Calculated properties

ScHgAgCaO₄ (P2/m, no. 10) by DFT (r2SCAN) → G-modulus 29 GPa, modulus of elasticity in tension 81 GPa
IrTc₃Y₂ (P6₃/mmc, no. 194) by DFT-PBEsol → G-modulus 61 GPa, modulus of elasticity in tension 166 GPa
Nb₃FrO₆ (R3̄, no. 148) by r2SCAN+rVV10 → G-modulus 38 GPa, modulus of elasticity in tension 100 GPa
BeLi₂O₂ (I4̄2d, no. 122) by DFT (r2SCAN) → G-modulus 82 GPa, modulus of elasticity in tension 197 GPa
Sn₇Ir₃ (Im3̄m, no. 229) by DFT (r2SCAN) → G-modulus 73 GPa, modulus of elasticity in tension 185 GPa
Mo3(P2O7)2 (P1) by r2SCAN+U → G-modulus 42 GPa, modulus of elasticity in tension 103 GPa
PtNi (P4/mmm, no. 123) by DFT (r2SCAN) → G-modulus 92 GPa, modulus of elasticity in tension 243 GPa
YZrAs2 (P63/mmc) by DFT (r2SCAN) → G-modulus 64 GPa, modulus of elasticity in tension 159 GPa